Calculated properties

With HSE06 hybrid DFT, we obtain for a (0001) slab of BaPb₃ (about 14 Å thick) a work function of 3.13 eV. With GGA-PBEsol, we obtain for a (112̄0)-oriented surface of hexagonal ScNbC₂ (space group #194) (6.4 Å film) a work function of 3.59 eV. Calculations on a (110)-oriented surface of body-centered tetragonal Ga (18.0 Å film) with HSE06 hybrid DFT yield a work function of 4.30 eV. Experiment gives Ga (Cmce) a work function of 4.2 eV (metallic). With HSE03, we obtain for a (101)-oriented surface of tetragonal IrRh₄Al₅ (space group #123) (11.7 Å film) a work function of 3.66 eV.